| Compound | Case | Functional | Remark | ¹⁷O quadrupole coupling C_Q (eQV_zz/h) [MHz] |
|---|---|---|---|---|
| low-density a-InGaZnO4 (ρ = 5.53 g/cm³) | O atom (bonded to 1 In, 1 Ga and 1 Zn; to 2 In and 1 Zn without the defect; 1.89 Å from the defect) at an O vacancy (charge +2; the missing O was bonded to 2 In, 1 Ga and 1 Zn; nearest metals Ga at 2.0 Å, Zn at 2.0 Å, In at 2.2 Å, In at 2.7 Å and In at 2.8 Å) | HSE06 on r²SCAN geometries | such values missed their lab check; a learned potential made the glass | 5.63 |